Simulation summary

HSE06 hybrid DFT predicts that Ca2 Ge1 P1 Sn2 in #99 (remark: doubtful: it includes the strain energy of another functional's geometry) has a formation energy per atom of -0.51 eV per atom.
r2SCAN meta-GGA predicts that Br1 La3 O4 in #123 has a formation energy per atom of -3.54 eV per atom.
HSE06 hybrid DFT gives Ba1 Cu2 Ge2 Sc1 in #164 (remark: doubtful: it includes the strain energy of another functional's geometry) a formation energy per atom of -0.60 eV per atom.
WC gives BaTa2O6 in P4/mmm (remark: doubtful: it includes the strain energy of another functional's geometry) a formation energy per atom of -3.01 eV per atom.
WC gives Ba4HfGe3O12 in P4/mmm (remark: doubtful: it includes the strain energy of another functional's geometry) a formation energy per atom of -2.63 eV per atom.
rVV10 predicts that S3 Se1 Ta1 W1 in #156 has a formation energy per atom of -0.89 eV per atom.
r2SCAN meta-GGA predicts that Cu2 Hf1 Pt1 in #123 has a formation energy per atom of -0.35 eV per atom.
DFT (PBEsol) predicts that o-Zr3N4 has a formation energy per atom of -1.69 eV per atom.
r2SCAN meta-GGA gives Cu1 In1 Mg2 in #65 a formation energy per atom of 0.00 eV per atom.
LAK gives B2 C2 Sc1 in #140 a formation energy per atom of -0.42 eV per atom.
r²SCAN+D3(BJ) gives Al1 La1 Li2 Te4 in #10 (remark: doubtful: it includes the strain energy of another functional's geometry) a formation energy per atom of -1.08 eV per atom.
r2SCAN meta-GGA gives Ba3SrCaO5 in Cm a formation energy per atom of -2.83 eV per atom.
HSE06 hybrid DFT predicts that MgRh3B in Amm2 has a formation energy per atom of -0.50 eV per atom.
MACE-MPA-0 (machine-learned potential) predicts that Ag1 In2 P1 S2 in #119 has a formation energy per atom of -0.35 eV per atom.
optB88-vdW gives Rh5 Ta1 in #65 (remark: doubtful: it includes the strain energy of another functional's geometry) a formation energy per atom of -0.39 eV per atom.
mBEEF gives Hf3As4 in I-43d a formation energy per atom of -0.83 eV per atom.
PET-OMAD-S (machine-learned potential) gives Al1 B1 Ga4 Ir4 in #12 a formation energy per atom of -0.40 eV per atom.
r2SCAN meta-GGA gives Al2 Fe1 Pt1 in #123 a formation energy per atom of -0.64 eV per atom.
DFT (PBEsol) predicts that Ga2 Ni1 Rh3 in #65 has a formation energy per atom of -0.47 eV per atom.
HSE06 hybrid DFT predicts that Li4NiZn3 in P4/mmm (remark: doubtful: it includes the strain energy of another functional's geometry) has a formation energy per atom of -0.05 eV per atom.
r²SCAN+D3(BJ) gives Cl6 Cs1 In1 Sr1 in #149 a formation energy per atom of -2.13 eV per atom.
PET-OMAD-S (machine-learned potential) predicts that Al3 As2 Sb1 in #119 has a formation energy per atom of -0.30 eV per atom.
DFT-LDA gives Cd1 Pb3 Te4 in #65 (remark: doubtful: it includes the strain energy of another functional's geometry) a formation energy per atom of -0.31 eV per atom.
OFR2 predicts that LaPt2PdSi2 in P-3m1 (remark: doubtful: it includes the strain energy of another functional's geometry) has a formation energy per atom of -0.98 eV per atom.